PBEsol predicts that Ag6 Cr1 Mo1 S8 [Amm2, no. 38] has a ρ<sub>calc</sub> of 5.101 g/cm3, an avg. NN distance r<sub>NN</sub> of 2.291 Å, an a-axis length of 7.941 Å, a unit-cell parameter b of 7.960 Å, a unit-cell edge length c of 10.83 Å and an average distance between Cr and its 4 nearest neighbours of 2.162 Å.

r2SCAN gives Au6 Ba1 Pd2 Sr7 [Fmm2, no. 42] a ρ<sub>calc</sub> of 7.552 g/cm3, an avg. NN distance r<sub>NN</sub> of 3.080 Å, an a-axis length of 8.665 Å, a unit-cell parameter b of 9.368 Å, a unit-cell edge length c of 23.24 Å and an average distance between Sr and its 7 nearest neighbours of 3.281 Å.

r2SCAN predicts that Cs1 I2 K1 O6 [Pm, no. 6] has a ρ<sub>calc</sub> of 4.543 g/cm3, an avg. NN distance r<sub>NN</sub> of 2.065 Å, an a-axis length of 4.548 Å, a unit-cell parameter b of 6.454 Å, a unit-cell edge length c of 6.500 Å and a conventional unit-cell parameter β of 91.73 °.

HSE06 predicts that Pb4Cd2TeSSe4 [C2] has a ρ<sub>calc</sub> of 7.620 g/cm3, an avg. NN distance r<sub>NN</sub> of 2.877 Å, an a-axis length of 7.473 Å, a unit-cell parameter b of 12.79 Å, a unit-cell edge length c of 7.453 Å and a conventional unit-cell parameter β of 110.6 °.

r2SCAN gives Ga4 In1 N1 P3 Sb1 [Cm, no. 8] a ρ<sub>calc</sub> of 5.010 g/cm3, an avg. NN distance r<sub>NN</sub> of 2.250 Å, an a-axis length of 12.77 Å, a unit-cell parameter b of 3.899 Å, a unit-cell edge length c of 9.521 Å and a conventional unit-cell parameter β of 119.5 °.

r2SCAN gives C2 Ge3 Si2 Sn1 [Pmm2, no. 25] a ρ<sub>calc</sub> of 5.365 g/cm3, an avg. NN distance r<sub>NN</sub> of 2.089 Å, an a-axis length of 2.720 Å, a unit-cell parameter b of 8.722 Å, a unit-cell edge length c of 5.438 Å and a mean Si NN distance of 1.984 Å.

r2SCAN gives Al1 Ga5 Ni8 Pd2 [I4/mmm, no. 139] a ρ<sub>calc</sub> of 9.092 g/cm3, an avg. NN distance r<sub>NN</sub> of 2.491 Å, an a-axis length of 5.386 Å, a unit-cell edge length c of 13.32 Å, an average distance between Al and its 12 nearest neighbours of 2.535 Å and an average distance between Ga and its 12 nearest neighbours of 2.575 Å.

r2SCAN gives Sr3Cu2AgZn3 [P-62c] a ρ<sub>calc</sub> of 5.527 g/cm3, an avg. NN distance r<sub>NN</sub> of 2.890 Å, an a-axis length of 7.678 Å, a unit-cell edge length c of 8.167 Å, an average distance between Ag and its 9 nearest neighbours of 3.103 Å and an average distance between Cu and its 9 nearest neighbours of 2.947 Å.

r2SCAN predicts that Ir2 Nb1 V4 Zr1 [Pm, no. 6] has a ρ<sub>calc</sub> of 10.59 g/cm3, an avg. NN distance r<sub>NN</sub> of 2.511 Å, an a-axis length of 4.946 Å, a unit-cell parameter b of 4.936 Å, a unit-cell edge length c of 4.959 Å and a conventional unit-cell parameter β of 90.00 °.

PBEsol predicts that Be1 S2 Te2 Zn3 [Cmm2, no. 35] has a ρ<sub>calc</sub> of 4.966 g/cm3, an avg. NN distance r<sub>NN</sub> of 2.312 Å, an a-axis length of 7.896 Å, a unit-cell parameter b of 7.976 Å, a unit-cell edge length c of 5.570 Å and an average distance between Te and its 4 nearest neighbours of 2.537 Å.

r2SCAN gives Al2 Ca2 Mg1 Tl4 [C2/m, no. 12] a ρ<sub>calc</sub> of 7.082 g/cm3, an avg. NN distance r<sub>NN</sub> of 2.932 Å, an a-axis length of 11.61 Å, a unit-cell parameter b of 4.747 Å, a unit-cell edge length c of 9.520 Å and a conventional unit-cell parameter β of 119.3 °.

r²SCAN+D3(BJ) predicts that HfPtSe3Te [P1] has a ρ<sub>calc</sub> of 8.083 g/cm3, an avg. NN distance r<sub>NN</sub> of 2.573 Å and an average distance between Hf and its 8 nearest neighbours of 2.862 Å.

r2SCAN gives La3Ag2NiGa3 [P-62m] a ρ<sub>calc</sub> of 7.400 g/cm3, an avg. NN distance r<sub>NN</sub> of 2.815 Å, an a-axis length of 7.416 Å, a unit-cell edge length c of 4.242 Å and an average distance between Ga and its 12 nearest neighbours of 3.102 Å.

r2SCAN predicts that Al1 Bi2 Ga1 O16 V4 [P1, no. 1] has a ρ<sub>calc</sub> of 5.840 g/cm3, an avg. NN distance r<sub>NN</sub> of 1.806 Å, an a-axis length of 4.791 Å, a unit-cell parameter b of 5.946 Å, a unit-cell edge length c of 9.990 Å and an average distance between Ga and its 5 nearest neighbours of 1.938 Å.

HSE06 gives La1 N2 O3 Sc3 [Cm, no. 8] a ρ<sub>calc</sub> of 4.570 g/cm3, an avg. NN distance r<sub>NN</sub> of 2.140 Å, an a-axis length of 11.26 Å, a unit-cell parameter b of 3.274 Å, a unit-cell edge length c of 8.140 Å and a conventional unit-cell parameter β of 122.1 °.

r2SCAN predicts that Co12 Ir3 Nb8 Ru1 [R-3m, no. 166] has a ρ<sub>calc</sub> of 11.10 g/cm3, an avg. NN distance r<sub>NN</sub> of 2.526 Å, an a-axis length of 9.522 Å, a unit-cell edge length c of 12.17 Å, an average distance between Ir and its 6 nearest neighbours of 2.454 Å and an average distance between Ru and its 6 nearest neighbours of 2.436 Å.

r2SCAN predicts that Ca2LaYAl4Si4 [C2/m] has a ρ<sub>calc</sub> of 3.319 g/cm3, an avg. NN distance r<sub>NN</sub> of 2.673 Å, an a-axis length of 18.90 Å, a unit-cell parameter b of 4.177 Å, a unit-cell edge length c of 7.251 Å and a conventional unit-cell parameter β of 112.6 °.

r2SCAN gives Ba1 Mg10 Ni4 Sr1 [C2/m, no. 12] a ρ<sub>calc</sub> of 3.310 g/cm3, an avg. NN distance r<sub>NN</sub> of 2.717 Å, an a-axis length of 9.093 Å, a unit-cell parameter b of 10.30 Å, a unit-cell edge length c of 8.512 Å and a conventional unit-cell parameter β of 117.8 °.

r2SCAN predicts that Al1 Nb6 Pt1 [Pm-3, no. 200] has a ρ<sub>calc</sub> of 9.358 g/cm3, an avg. NN distance r<sub>NN</sub> of 2.646 Å, an a-axis length of 5.172 Å and an average distance between Nb and its 14 nearest neighbours of 3.005 Å.

r2SCAN predicts that HfNb2MoO6 [R3] has a ρ<sub>calc</sub> of 7.898 g/cm3, an avg. NN distance r<sub>NN</sub> of 2.078 Å, an a-axis length of 5.020 Å, a unit-cell edge length c of 16.07 Å and an average distance between Nb and its 6 nearest neighbours of 2.127 Å.

r2SCAN predicts that Ba6 Se5 [C2/m, no. 12] has a ρ<sub>calc</sub> of 4.607 g/cm3, an avg. NN distance r<sub>NN</sub> of 3.305 Å, an a-axis length of 8.134 Å, a unit-cell parameter b of 14.08 Å, a unit-cell edge length c of 8.135 Å and a conventional unit-cell parameter β of 109.5 °.

r2SCAN predicts that Ag1 La1 O8 W2 [I-4, no. 82] has a ρ<sub>calc</sub> of 7.315 g/cm3, an avg. NN distance r<sub>NN</sub> of 1.917 Å, an a-axis length of 5.402 Å, a unit-cell edge length c of 11.55 Å and an average distance between W and its 4 nearest neighbours of 1.799 Å.

r2SCAN gives Be2 Pb1 Sb4 Sn1 [I-4, no. 82] a ρ<sub>calc</sub> of 5.984 g/cm3, an avg. NN distance r<sub>NN</sub> of 2.568 Å, an a-axis length of 6.119 Å, a unit-cell edge length c of 12.32 Å, an average distance between Sn and its 4 nearest neighbours of 2.838 Å and an average distance between Pb and its 4 nearest neighbours of 2.908 Å.

r2SCAN predicts that Se1 Te2 Zr3 [Cmcm, no. 63] has a ρ<sub>calc</sub> of 7.359 g/cm3, an avg. NN distance r<sub>NN</sub> of 2.829 Å, an a-axis length of 11.10 Å, a unit-cell parameter b of 6.421 Å, a unit-cell edge length c of 7.696 Å and an average distance between Te and its 6 nearest neighbours of 2.919 Å.

r2SCAN gives Ni5 Pd1 Sn1 Sr2 [Cm, no. 8] a ρ<sub>calc</sub> of 7.313 g/cm3, an avg. NN distance r<sub>NN</sub> of 2.546 Å, an a-axis length of 9.993 Å, a unit-cell parameter b of 5.628 Å, a unit-cell edge length c of 5.868 Å and a conventional unit-cell parameter β of 107.3 °.

r2SCAN gives Co3IrPt4Si4 [I-42m] a ρ<sub>calc</sub> of 13.24 g/cm3, an avg. NN distance r<sub>NN</sub> of 2.301 Å, an a-axis length of 5.155 Å, a unit-cell edge length c of 11.91 Å, an average distance between Co and its 12 nearest neighbours of 2.570 Å and an average distance between Ir and its 12 nearest neighbours of 2.615 Å.

PBEsol gives Co6Ni5 [P-1] a ρ<sub>calc</sub> of 9.403 g/cm3, an avg. NN distance r<sub>NN</sub> of 2.431 Å, an a-axis length of 4.236 Å, a unit-cell parameter b of 5.484 Å, a unit-cell edge length c of 5.496 Å and an average distance between Co and its 12 nearest neighbours of 2.449 Å.

r2SCAN predicts that V4PdAu3Ni16 [P-43m] has a ρ<sub>calc</sub> of 10.75 g/cm3, an avg. NN distance r<sub>NN</sub> of 2.443 Å, an a-axis length of 6.575 Å, an average distance between Pd and its 16 nearest neighbours of 2.736 Å and an average distance between Au and its 16 nearest neighbours of 2.764 Å.

r2SCAN predicts that Al6 Ir2 Nb1 Ta3 [P3m1, no. 156] has a ρ<sub>calc</sub> of 10.69 g/cm3, an avg. NN distance r<sub>NN</sub> of 2.627 Å, an a-axis length of 5.140 Å, a unit-cell edge length c of 8.025 Å, an average distance between Ta and its 16 nearest neighbours of 3.002 Å and an average distance between Nb and its 16 nearest neighbours of 3.001 Å.

HSE06 predicts that Ca6Si2NF [Fm-3m] has a ρ<sub>calc</sub> of 2.507 g/cm3, an avg. NN distance r<sub>NN</sub> of 2.543 Å, an a-axis length of 9.559 Å and an average distance between Si and its 12 nearest neighbours of 3.380 Å.

HSE06 gives Ge1 O1 Se1 [P3<sub>1</sub>, no. 144] a ρ<sub>calc</sub> of 4.355 g/cm3, an avg. NN distance r<sub>NN</sub> of 1.953 Å, an a-axis length of 5.875 Å, a unit-cell edge length c of 6.413 Å and an average distance between Se and its 2 nearest neighbours of 2.350 Å.

PBEsol predicts that Al1 As1 Ga1 P1 [I-4m2, no. 119] has a ρ<sub>calc</sub> of 4.841 g/cm3, an avg. NN distance r<sub>NN</sub> of 2.567 Å, an a-axis length of 5.173 Å, a unit-cell edge length c of 10.39 Å, an average distance between Al and its 6 nearest neighbours of 2.578 Å and an average distance between Ga and its 6 nearest neighbours of 2.603 Å.